Computed values

- PSCl (P21/c): HSE06+D3 computed direct band gap 3.53 eV, D_calc 2.24 g/cm3, decomposition energy ΔEd (compound minus competing phases) 42 meV atom⁻¹
- Ag₃TeCl (R3): hybrid DFT (HSE06) computed direct band gap 1.82 eV
- Sr₂MgWN₄ (I4̄): DFT (r2SCAN) formation enthalpy -1.07 eV atom⁻¹
- NaLi₂NbSe₄ (I4̄2m): r2SCAN+rVV10 atomic volume 20.9 Å3/atom